DFT results

Formula  Space group  Method  Heat of formation [eV/atom]
Th3OsGa2Al3  P-62m  DFT (r2SCAN)  -0.64